{"formula": "SrPt2Zn2", "sg": "I4/mmm", "xc": "r2SCAN meta-GGA", "bulk resistivity at room temperature [uOhm cm]": 12}
{"formula": "SbSeBr", "sg": "Pnma", "xc": "r2SCAN, of the electrons alone, at long wavelengths", "birefringence Δn": 0.710, "refraction index": 2.859}
{"formula": "tetragonal Ca2BrF2", "sg": "P4/nmm, No. 129", "xc": "optB86b-vdW", "net spin moment [Bohr magnetons per atom]": 0.0}
{"formula": "rhombohedral HfNb4C3N2", "sg": "R-3m, No. 166", "xc": "r2SCAN meta-GGA", "net spin moment [Bohr magnetons per atom]": 0.0}
{"formula": "tetragonal Rb2Tl2I5Br3", "sg": "P4mm, No. 99", "xc": "r2SCAN meta-GGA", "net spin moment [Bohr magnetons per atom]": 0.0}
{"formula": "BiTh2N2", "sg": "I4/mmm", "case": "element: Bi", "xc": "PBEsol, harmonic", "Bi RMS thermal displacement per Cartesian direction at 298 K from PBEsol [Å]": 0.147}
{"formula": "hexagonal SrTl2", "sg": "P63/mmc, No. 194", "xc": "isotropic Eliashberg theory in r2SCAN", "Tc (isotropic Migdal–Eliashberg) [K]": 0.0}
{"formula": "triclinic KNa2PO4", "sg": "P-1, No. 2", "xc": "r2SCAN meta-GGA", "high-frequency dielectric constant ε∞": 2.30}